First-principles data

Calculations on carbon incorporated on the boron sublattice paired with carbon incorporated on the boron sublattice in zincblende boron nitride (spin-1/2 center with charge +1, near-Cs symmetry) with hybrid DFT (HSE06) yield a total net spin on boron atoms of 0.15 electrons, a total net spin on carbon atoms of 0.61 electrons and a total net spin on nitrogen atoms of 0.23 electrons.